First-principles data

1. an O vacancy near the interface of amorphous Al2O3 on amorphous InGaZnO4, 3.2 Å into the amorphous Al2O3 from interface 1, at a site bonded to 4 Al: HSE06 (remark: one site in one model; shallow levels aren't counted; the defect moves or rebonds away from this site; a lower structure may be missing) stable charge q between the valence and conduction band edges of a-InGaZnO4 2 e
2. Ge_Si substitutional defect near the amorphous SiO2–amorphous InGaZnO4 interface, model 2, in the amorphous SiO2, 2.5 Å away from interface 1: r2SCAN (remark: one site in one model; shallow levels aren't counted) stable charge q between the valence and conduction band edges of a-InGaZnO4 0.00 e